Computed values

2H-Ag (+0.75% shear strain between [11-20] and [0001]) was studied in mBEEF, where its density of electronic states g(E) within roughly 0.2 eV on either side of the Fermi level equals 0.270 states/eV per atom, its Fermi-surface average of v_F equals 14.12 10⁵ m/s, its strain energy equals 0.035 meV per atom and its shear stress component equals 0.119 GPa.
Br3InRb (space group Imm2, no. 44) was studied in PBEsol, where its mean clamped-ion dielectric constant equals 3.128 and its direction-averaged n(0) equals 1.769.
Ca4O3S (space group I-42m) (at 12 GPa) was studied in PBEsol, where its calculated E_gap equals 3.54 eV.
Mn8B3C (space group P422) was studied in SCAN, where its density of electronic states g(E) within roughly 0.4 eV on either side of the Fermi level equals 1.017 states/eV per atom.